## ZnInGaO4 [R3m], interstitial N
DD-RSH-CAM results
distance from the N atom to its nearest neighbour, O (charge +3): 1.21 Å
distance from the N atom to its nearest neighbour, O (charge +2): 1.31 Å
distance from the N atom to its nearest neighbour, O (charge +1): 1.23 Å
distance from the N atom to its nearest neighbour, O (charge 0): 1.32 Å

## CH<sub>3</sub>NH<sub>2</sub>* on Co(0001)
rev-vdW-DF2 results
remark: this method missed its lab check
adsorption energy (negative if bound): -1.07 eV
formation energy (against CH4(g), NH3(g) and H2(g)): -0.03 eV

## Zr(NMe2)4 adsorbed on bare Mo(110), non-dissociative adsorption, θ = 0.89 nm⁻²
rev-vdW-DF2 results
remark: the same calculation in r2SCAN+rVV10 missed its lab check
adsorption energy (negative if bound): -3.42 eV

## single Cu adatom on Cu(100) with 25% of the surface-layer atoms replaced by In
r²SCAN+rVV10 results
remark: this method missed its lab check on metal adatoms; the added element's arrangement is assumed; one such structure, met by chance
adsorption energy from the free atom, once it has entered or rearranged the surface: -3.321 eV

## amorphous SiO2, one triplet O2 molecule, at one cell's bottleneck, in a ring of 9 Si and 9 O atoms, centred 2.25 Å from the nearest atom of the undisturbed glass, closest contact O to O 2.56 Å
PBE0-D3(BJ) on r²SCAN+rVV10 geometries results
remark: not checked against measurements; a learned potential made the glass; the search can miss sites where the gas takes an electron or reacts
barrier to permeation (highest point of the easiest path through the glass, relative to the free gas): 0.73 eV
barrier to diffusion (highest point of the easiest path through the glass, relative to the lowest site): 0.97 eV

## Si [Fd-3m, #227], Si-site Te impurity at the Frank partial bounding an extrinsic stacking fault, Burgers vector 1/3⟨111⟩, line along ⟨110⟩, fault plane (111), core structure: 5/7 ring, with every atom fourfold, one defect per 15.4 Å of line
HSE06 on r²SCAN geometries results
remark: the same calculation in r2SCAN missed its lab check
binding energy to the dislocation (positive if they attract, Fermi level 0.19 eV above the valence band): 0.55 eV
binding energy to the dislocation (positive if they attract, Fermi level 0.8 eV above the valence band): 1.24 eV

## alpha-Al2O3 [R-3c], Cu on Al's site, charge 0, spin 1, about C3 symmetry, nucleus: O with 3 Al at 1.86 to 1.97 Å and 1 Cu at 2.00 Å, 2.0 Å from the atom with the most spin, mean of 3 alike
r²SCAN on HSE06 geometries results
quadrupole coupling eQVzz/h of ¹⁷O: 2.74 MHz
net spin on the atom (in its Voronoi cell): 0.150 electrons

## fluorinated (-111) surface of monoclinic HfO<sub>2</sub> with 18.3 F atoms per nm², surface F atom (bonded to 2 Hf; 1.1 Å below the adsorbate-free surface's top heavy atom; one of 2 alike) beside intact adsorbed SiMe3Cl, θ = 0.76 nm⁻²
r²SCAN+rVV10 results
remark: the surface is metastable, as it has a lower form; a bond of the surface opens
shortest bond length F-Hf: 2.06 Å
longest bond length F-Hf: 2.14 Å

## Rh [Fm-3m, #225], phosphorus in an interstitial position
r2SCAN meta-GGA results
relaxation volume (216-site supercell): 19.6 Å³
distance from the defect atom to the nearest Rh atom: 2.15 Å
Bader charge of the P defect atom: 0.56 e

## Li interstitial in a-SiOCN with 11% H, +1 charge state, Fermi level at the middle of the gap, averaged over supercells using the most stable site in each
r2SCAN meta-GGA results
remark: not checked against measurements; the glass is a bond-switching model
solution energy (against bulk Li): -1.30 eV
solution energy (against a free Li atom): -2.88 eV

## CCHCHCHCHC* → CCHCHCCHC* + H* on Ru(10-11)
r²SCAN+rVV10//rev-vdW-DF2 results
remark: not checked against measurements
reaction energy (each species adsorbed separately): -0.53 eV

## α-In2Se3-type monolayer of Ga2Se3 in its polar form, the polar form is taken with its fourfold metal below and sixfold above, doped by two symmetric gates, carriers at 300 K, atoms held fixed, steps are vacuum above minus below, each extrapolated to the plane midway between the outermost atoms
DFT-LDA results
remark: not checked against measurements
electrostatic potential step with 10×10¹³ holes per cm²: -999.6 mV
electrostatic potential step with 3×10¹³ holes per cm²: -1148.0 mV
electrostatic potential step with 1×10¹³ holes per cm²: -1188.5 mV
electrostatic potential step with no carriers: -1208.3 mV
electrostatic potential step with 1×10¹³ electrons per cm²: -1206.4 mV
electrostatic potential step with 3×10¹³ electrons per cm²: -1208.2 mV

## polar orthorhombic (Pca21) Hf<sub>0.5</sub>Zr<sub>0.5</sub>O<sub>2</sub> with Gd on 3.12% of the cation sites and Ta on 3.12% of the cation sites, relaxed lattice parameters and positions (zero stress), one Hf<sub>15</sub>Zr<sub>15</sub>GdTaO<sub>64</sub> SQS, no configurational averaging
r²SCAN+rVV10 results
density: 8.341 g/cm³
effective polar phonon frequency: 306 cm-1

## the aqueous equilibrium [Ru(H2O)6]³⁺ + C2H6O7P2²⁻ ⇌ [Ru(C2H6O7P2)(H2O)4]⁺ + 2 H2O, ligand, in any protonation state: 1-hydroxyethane-1,1-diphosphonate
r²SCAN-D4/SMD//B3LYP-D4 with no outer waters results
remark: the same calculation in ωB97M-V/SMD missed its lab check; the method's mean absolute error on like measurements is 8.8 log units
log10 of the binding constant at 25 °C: 27.2

## Ga-site Al with added H close to the a-Al<sub>2</sub>O<sub>3</sub>/a-InGaZnO<sub>4</sub> interface, 0.4 Å from interface 1 on the amorphous InGaZnO<sub>4</sub> side
HSE06 hybrid DFT results
remark: one site in one model; includes a wider rearrangement of the stack; not checked against measurements
binding energy (positive if bound) relative to interstitial H 4.7 Å into the amorphous InGaZnO4 (Fermi level at the VBM of amorphous InGaZnO4): 0.22 eV
binding energy (positive if bound) relative to interstitial H 4.7 Å into the amorphous InGaZnO4 (Fermi level at mid-gap of amorphous InGaZnO4): 0.22 eV
binding energy (positive if bound) relative to interstitial H 4.7 Å into the amorphous InGaZnO4 (Fermi level at the CBM of amorphous InGaZnO4): 0.22 eV

## intact In–O bond close to the interface between amorphous SiO<sub>2</sub> and the amorphous InGaZnO<sub>4</sub> beneath it (model 2), 0.2 Å into the amorphous SiO2 from interface 2, total charge 0, reaction: In-O + H2 → In-H + H-O
HISS + transition-state theory with a kT/h prefactor results
remark: one path at one site in one model; may include a change elsewhere in the stack; not checked against measurements
log10 of the zero-point-corrected forward rate per second (at 125 °C): -5.4
log10 of the zero-point-corrected forward rate per second (at 400 °C): 2.3
log10 of the zero-point-corrected reverse rate per second (at 125 °C): 9.8
log10 of the zero-point-corrected reverse rate per second (at 400 °C): 11.3

## gaseous Me2S, name: dimethyl sulfide
ωB97X-D3(BJ) results
C-H bond length: 1.092 Å
C-S bond length: 1.798 Å

## H/Ir(100) with 6.8 H atoms nm⁻² adsorbed on the originally clean surface, reaction H(g) → H(surface), surface unit cell of 1.18 nm²
r²SCAN+rVV10 results
remark: this method missed its lab check
mean reaction energy (from zero up to this coverage): -3.13 eV

## an isolated pair of neutral Be and Ca atoms, lowest electronic state found, relative to the separate atoms
scalar-relativistic LDA results
remark: not checked against measurements
interaction energy (1.3 Å apart): 8.562 eV
interaction energy (1.4 Å apart): 6.412 eV
interaction energy (1.5 Å apart): 4.934 eV
interaction energy (1.6 Å apart): 3.827 eV
interaction energy (1.8 Å apart): 2.267 eV
interaction energy (2 Å apart): 1.354 eV

## peroxide-type STH defect (q = +2) in a-InGaZnO (In/Ga/Zn = 4/1/1), located within a few Å of an O atom contributing to the VBM, whose bonds were originally 1.91 and 1.91 Å to Zn and 2.12 Å to In, ε<sub>F</sub> at the CBM, relative to the defect-free host
HSE06 hybrid DFT results
remark: a learned potential made the glass; not checked against measurements, and a related check on crystals missed; one site in one model
formation energy (charge +2): 2.52 eV

## gas-phase dissociation AlMe2(NCO) → AlMe(NCO) + CH3
PBE0-D3(BJ)//ωB97X-D3(BJ) results
remark: not checked against measurements
bond dissociation energy at 0 K: 3.43 eV

## baddeleyite (ZrO<sub>2</sub>), hydrogen in an interstitial position paired with a substitutional nitrogen impurity at the oxygen site, charge -1, spin 1/2, on the O site with 3 Zr at a mean 2.09 Å, about C1 symmetry, nucleus: Zr with 7 O at 2.09 to 2.27 Å, 3.3 Å from the atom with the most spin
r²SCAN on HSE06 geometries results
remark: this charge is never the stable one
net spin on the atom (in its Voronoi cell): 0.155 electrons

## amorphous Si3N4 with 4.3 NH2 and 4.3 NH per nm², reaction tBuCOOH → O2CtBu* + H* (by O-H scission, opening one of the surface's Si-N bonds; tBuCOOH = pivalic acid), 1.16 nm² cell
HSE06-D3(BJ)//r²SCAN+rVV10 results
remark: not checked against measurements; its edge-sharing tetrahedra may be unusually reactive; one patch of a glass that a learned potential made; the slab has a lower form
reaction energy (from the separated reactants to the adsorbed products): -1.32 eV

## the gas-phase ion-pair formation e⁻ + ZnCl(Me-amd) → Zn(Me-amd)⁺ + Cl⁻ + e⁻, Me-amd: N,N'-dimethylacetamidinato
ωB97M-V//ωB97X-D3(BJ) results
remark: not checked against measurements
thermochemical threshold energy at 0 K: 7.64 eV